DFT results

Cd<sub>12</sub>Na<sub>2</sub>S<sub>15</sub> (space group P1, No. 1)
functional: r²SCAN+rVV10
magnetization M: 0.00 Bohr magnetons per atom

FeZr<sub>6</sub>Hf<sub>25</sub>C<sub>32</sub> (space group Pm-3m, No. 221)
functional: PBEsol
magnetization M: 0.00 Bohr magnetons per atom

BeMgPN<sub>3</sub> (space group Cc, No. 9)
functional: r2SCAN
magnetization M: 0.00 Bohr magnetons per atom

TaCuF<sub>8</sub> (space group C2/m, No. 12)
functional: r²SCAN+rVV10
magnetization M: 0.00 Bohr magnetons per atom

Fe<sub>2</sub>Ti<sub>5</sub>SiC<sub>5</sub> (space group P4/mmm, No. 123)
functional: r2SCAN
magnetization M: 0.00 Bohr magnetons per atom

MoSe (space group P2<sub>1</sub>/m, No. 11)
functional: r²SCAN+rVV10
magnetization M: 0.00 Bohr magnetons per atom

FeSi<sub>3</sub> (space group P4/nmm, No. 129)
functional: r2SCAN
remark: the magnetic order is undecided
magnetization M: 0.00 Bohr magnetons per atom

SiB<sub>2</sub>CS<sub>2</sub> (space group R-3m, No. 166)
functional: r²SCAN+rVV10
magnetization M: 0.00 Bohr magnetons per atom

titanium(II) fluoride (space group P4<sub>2</sub>/mnm, No. 136)
functional: r2SCAN
magnetization M: 0.00 Bohr magnetons per atom

Nb<sub>5</sub>N<sub>4</sub> (space group Pmn2<sub>1</sub>, No. 31)
functional: r2SCAN
magnetization M: 0.00 Bohr magnetons per atom

La<sub>2</sub>SiN<sub>2</sub>S<sub>2</sub> (space group P2<sub>1</sub>, No. 4)
functional: r²SCAN+rVV10
magnetization M: 0.00 Bohr magnetons per atom

Fe13Ni3 (space group Amm2)
functional: r2SCAN
magnetization M: 2.40 Bohr magnetons per atom

Ge<sub>3</sub>As<sub>2</sub>Se<sub>3</sub> (space group P-1, No. 2)
functional: r²SCAN+rVV10
magnetization M: 0.00 Bohr magnetons per atom

In<sub>2</sub>Hg<sub>2</sub>Se<sub>3</sub> (space group R-3m, No. 166)
functional: r²SCAN+rVV10
magnetization M: 0.00 Bohr magnetons per atom

IrSn<sub>2</sub>O<sub>6</sub> (space group Pmn2<sub>1</sub>, No. 31)
functional: r²SCAN+rVV10
remark: the magnetic order is undecided
magnetization M: 0.07 Bohr magnetons per atom

InRu<sub>2</sub>Sb<sub>5</sub> (space group P2<sub>1</sub>/c, No. 14)
functional: r²SCAN+rVV10
magnetization M: 0.00 Bohr magnetons per atom

InZnPTe (space group Pmn2<sub>1</sub>, No. 31)
functional: r²SCANh
magnetization M: 0.00 Bohr magnetons per atom

Cd<sub>2</sub>Mg<sub>3</sub>O<sub>5</sub> (space group P6<sub>3</sub>/mmc, No. 194)
functional: r2SCAN
magnetization M: 0.00 Bohr magnetons per atom

Pt<sub>3</sub>Co<sub>13</sub> (space group Pmm2, No. 25)
functional: r2SCAN
magnetization M: 1.58 Bohr magnetons per atom

ZnNiAsBr (space group P3m1, No. 156)
functional: r²SCAN+rVV10
magnetization M: 0.00 Bohr magnetons per atom

Ta<sub>2</sub>Ag<sub>2</sub>Se<sub>5</sub> (space group P2<sub>1</sub>/c, No. 14)
functional: r²SCAN+rVV10
remark: the magnetic order is undecided
magnetization M: 0.17 Bohr magnetons per atom

Cu5FeIn6O13 (space group P-6m2)
functional: r²SCAN+U
magnetization M: 0.00 Bohr magnetons per atom

MnFe<sub>6</sub>P<sub>8</sub>O<sub>32</sub> (space group Pm, No. 6)
functional: r²SCAN+U
remark: the magnetic order is undecided
magnetization M: 0.07 Bohr magnetons per atom

TiSrO<sub>2</sub> (space group R-3m, No. 166)
functional: r²SCAN+U
magnetization M: 0.00 Bohr magnetons per atom

AgAsSe<sub>3</sub> (space group Pbca, No. 61)
functional: r²SCAN+rVV10
magnetization M: 0.00 Bohr magnetons per atom

Mn9Fe (space group P4/mmm)
functional: r2SCAN
magnetization M: 0.57 Bohr magnetons per atom

ScAsF<sub>8</sub> (space group P2<sub>1</sub>2<sub>1</sub>2<sub>1</sub>, No. 19)
functional: r²SCAN+rVV10
magnetization M: 0.00 Bohr magnetons per atom

VTiN<sub>2</sub> (space group P2/c, No. 13)
functional: r2SCAN
magnetization M: 0.00 Bohr magnetons per atom

Ni<sub>3</sub>ZnO<sub>4</sub> (space group R-3m, No. 166)
functional: r²SCAN+U
magnetization M: 0.00 Bohr magnetons per atom

Al<sub>2</sub>AuCr (space group Pmmn, No. 59)
functional: r2SCAN
remark: the magnetic order is undecided
magnetization M: 0.09 Bohr magnetons per atom

Pa<sub>3</sub>In<sub>7</sub>O<sub>18</sub> (space group P-1, No. 2)
functional: r2SCAN
magnetization M: 0.00 Bohr magnetons per atom

AlCu<sub>3</sub>As<sub>2</sub> (space group Cm, No. 8)
functional: r²SCAN+rVV10
magnetization M: 0.00 Bohr magnetons per atom